Computed values

Q: What does r2SCAN+rVV10 give for DySe2 [P4/nmm]?
A: The shear modulus G is 42 GPa and the modulus of elasticity is 109 GPa.

Task: estimate the r2SCAN+U result for Fe₄Ga₂O₉ [#9].
Answer: shear modulus G 94 GPa and modulus of elasticity 247 GPa

Q: What does r²SCAN give for ordered FeGa₀.₂₅Al₀.₇₅ [#47]?
A: The shear modulus G is 80 GPa and the modulus of elasticity is 202 GPa.

Task: estimate the r²SCAN result for Ac₂Au₃Zn [#69].
Answer: shear modulus G 20 GPa and modulus of elasticity 55 GPa

Q: What does r²SCAN give for La2InN [Cmcm]?
A: The shear modulus G is 32 GPa and the modulus of elasticity is 84 GPa.

Task: estimate the r²SCAN result for La₂Pt₃ZnSi₄ [#115].
Answer: shear modulus G 64 GPa and modulus of elasticity 167 GPa

Task: estimate the r2SCAN+rVV10 result for BiAuO₃ [#62].
Answer: shear modulus G 30 GPa and modulus of elasticity 79 GPa

Q: What does r²SCAN give for CrGe₂ [#180] (spin polarization neglected)?
A: The shear modulus G is 112 GPa and the modulus of elasticity is 272 GPa.